Simulation summary

* amorphous In-Ga-Zn-O (In:Ga:Zn = 1:3:6), Ga atom (neighbours O at 1.78, 1.80 and 1.85 Å; H at 1.78 Å; nearest metal Zn at 3.04 Å; 1.78 Å from the defect) at an O vacancy holding one H (charge -1; as H on metal; the missing O was bonded to 1 Ga and 3 Zn; nearest metals Ga at 1.8 Å, Zn at 1.9 Å, Zn at 2.2 Å, Zn at 2.6 Å and Zn at 3.3 Å): LAK ΔSCF on r2SCAN geometries (remark: not checked against measurements; a learned potential made the glass; metals trap two of the electrons, and in HSE06 such forms are almost never as stable as charge +1; without the cell's charged background, about 0.2 eV higher per unit of positive charge) Ga 2p core-level binding energy shift relative to the Ga average in the defect-free film 0.50 eV
* amorphous In-Ga-Zn-O (In:Ga:Zn = 2:2:1), Ga atom (with a share of the trapped electrons; neighbours O at 1.87, 1.89 and 1.94 Å; nearest metal In at 2.65 Å; 4.68 Å from the defect) at interstitial H (charge -1; as a hydroxyl; nearest metals Ga at 2.3 Å, In at 2.5 Å, In at 2.7 Å, In at 2.9 Å and Zn at 3.2 Å): HSE06 ΔSCF on r2SCAN geometries (remark: not checked against measurements; a learned potential made the glass; metals trap two of the electrons, and in HSE06 such forms are almost never as stable as charge +1; without the cell's charged background, about 0.2 eV higher per unit of positive charge) Ga 2p core-level binding energy shift relative to the Ga average in the defect-free film -0.42 eV
* amorphous InGaZnO4 of low density (5.24 g/cm³), Ga atom (with a share of the trapped electrons; neighbours O at 1.88, 1.91 and 1.93 Å; nearest metal Ga at 2.67 Å; 1.6 Å from the defect) at an O vacancy (charge 0; the missing O was bonded to 2 Ga and 1 Zn; nearest metals Ga at 1.6 Å, Ga at 1.7 Å, Zn at 2.6 Å, Ga at 3.3 Å and Zn at 3.5 Å): r2SCAN ΔSCF (remark: not checked against measurements; a learned potential made the glass) Ga 2p core-level binding energy shift relative to the Ga average in the defect-free film -0.02 eV
* amorphous In-Ga-Zn-O (In:Ga:Zn = 3:1:2), nearest metal to an H on metal at interstitial H (charge -1): LAK ΔSCF on r2SCAN geometries (remark: not checked against measurements; a learned potential made the glass; without the cell's charged background, about 0.2 eV higher per unit of positive charge; some sites aren't minima in HSE06; some sites include a lasting rearrangement of the glass; most sites probably have a lower form) Ga 2p binding energy minus its mean value in the defect-free film (averaged over 4 Ga sites) -0.07 eV, Ga 2p XPS binding-energy shift from the element's average in the defect-free film (lowest of 4 sites occupied by Ga) -0.32 eV, Ga 2p BE shift vs. the defect-free film's Ga mean (highest of 4 sites occupied by Ga) 0.20 eV, Zn 2p binding energy minus its mean value in the defect-free film (averaged over 10 Zn sites) 0.03 eV, Zn 2p XPS binding-energy shift from the element's average in the defect-free film (lowest of 10 sites occupied by Zn) -0.37 eV, Zn 2p BE shift vs. the defect-free film's Zn mean (highest of 10 sites occupied by Zn) 0.54 eV